r²SCAN predicts that GaAl2PAs2 (space group Immm, no. 71) has an a-axis lattice constant of 3.631 Å, a lattice constant b of 5.195 Å, a cell length c of 11.29 Å, a ρ_calc of 4.748 g/cm^3 and an average nearest-neighbor distance of 2.559 Å. GGA-PBEsol predicts that FeRhCoSi (space group F-43m) (+1% uniaxial strain along [001]) has a magnetization M of 1.18 μB per atom. PET-MAD-S 1.6 (machine-learned potential) predicts that BeZn3Se2STe (space group Cm) has a formation energy from the elements of -0.81 eV per atom. GGA-PBEsol predicts that BaNiZn (space group P63/mmc, no. 194) has a formation energy from the elements of -0.07 eV per atom. HSE06 gives InAl4N4Sb (space group R3m, no. 160) a computed energy gap of 0.00 eV. rev-vdW-DF2 gives Rb2PdOSe (space group Imm2, no. 44) ([010], [001] shear strain component = +3.6%) a strain energy of 0.856 meV per atom and a tangential stress of 0.270 GPa. SevenNet-0 (machine-learned potential) predicts that Hf4ZnGaO2 (space group P-6m2) (remark: without LO-TO splitting) has a highest optical phonon frequency at Γ of 606 cm-1. PET-OMat-S (machine-learned potential) gives La2PtPdP2 (space group P-6m2, no. 187) (biaxially strained by +2% in the (0001) plane, cell otherwise fixed) a lowest Γ-point phonon frequency excluding acoustic modes (imaginary reported as negative) of 66.09 cm-1. HISS predicts that Ta2NbPt3Al6 (space group Cmmm) has an electronic DOS in a window of about ±0.4 eV centered on the Fermi energy of 0.347 states/eV per atom. PET-MAD-S 1.6 (machine-learned potential) gives Au2InAlSe4 (space group I-4, no. 82) (remark: without LO-TO splitting) a highest optical phonon frequency at Γ of 337 cm-1. EV93 predicts that Sr2ZnBiAs (space group Cmc21, no. 36) has a computed energy gap of 0.26 eV. optB88-vdW gives La3Zn2Sn (space group P4/mmm, no. 123) (remark: doubtful: it includes the strain energy of another functional's geometry) a formation energy from the elements of -0.47 eV per atom.